Calculated properties

formula; symmetry; system; functional; surface energy [J/m²]
Pd2Co3Fe; No. 164; (10-10) surface plane, 6.8 Å thick; PET-OMat-S (machine-learned potential); 1.78